Q: What does PBE0-D3(BJ) give for the gas-phase reaction YCp3(NCMe) → YCp3 + MeCN (NCMe: acetonitrile)?
A: The interatomic distance from yttrium to the nitrogen atom of the leaving ligand in the reactant is 2.465 Å, the summed Wiberg-Mayer bond order to the departing ligand is 0.35, the relaxed force constant of the breaking bond is 63 N/m, the sum of Bader atomic charges over the leaving ligand in the reactant is 0.01 e and the electronic dissociation energy to unrelaxed fragments is 79 kJ/mol.

Task: estimate the PBE0-D3(BJ) result for the gas-phase reaction YCl3(py) → YCl3 + pyridine (py: pyridine).
Answer: interatomic distance from yttrium to the nitrogen atom of the leaving ligand in the reactant 2.395 Å, summed Wiberg-Mayer bond order to the departing ligand 0.41, relaxed force constant of the breaking bond 105 N/m, sum of Bader atomic charges over the leaving ligand in the reactant 0.09 e and electronic dissociation energy to unrelaxed fragments 169 kJ/mol

Task: estimate the PBE0-D3(BJ) result for the gas-phase reaction YCp2(NCO) → YCp2 + NCO.
Answer: interatomic distance from yttrium to the nitrogen atom of the leaving ligand in the reactant 2.186 Å, summed Wiberg-Mayer bond order to the departing ligand 0.69, relaxed force constant of the breaking bond 198 N/m, sum of Bader atomic charges over the leaving ligand in the reactant -0.80 e and electronic dissociation energy to unrelaxed fragments 534 kJ/mol